interphase-boundary diffusion of Ru along coincidence-matched Cu(111)/Ta-terminated WC-prototype TaN(0001), 4:3 coincidence cell, rotation angle 30°, TaN strained by -0.6% and -0.6% by RPBE (remark: the same calculation in r2SCAN missed its lab check; an idealized interface) -> excess energy of Ru on a substitutional site over the most favorable Ru configuration there 0.00 eV